Computed values

Compound; Symmetry; Case; Functional; Remark; Thermoelectric power (TEP) at 600 K with doping of 1e+18 per cubic centimetre [μV K⁻¹]; Thermoelectric power (TEP) at 600 K with doping of 1e+19 per cubic centimetre [μV K⁻¹]; Thermoelectric power (TEP) at 600 K with doping of 1e+20 per cubic centimetre [μV K⁻¹]; Thermoelectric power (TEP) at 600 K with doping of 1e+21 per cubic centimetre [μV K⁻¹]
orthorhombic GeRuSe; Pmn2₁, no. 31; p-type conduction; r2SCAN+SOC; The undoped crystal's own electrons and holes change the coefficient by 10 μV/K or more up to 10¹⁸ per cm³ at 600 K and up to 10²⁰ at 900 K, and the second set's often at heavier doping and lower temperature too. Those values, of which some even have their sign reversed, hang on the gap, and on giving electrons and holes the same relaxation time. r2SCAN usually makes a gap too narrow. HSE06 gives these bands a gap of 1.10 eV; 506; 561; 369; 190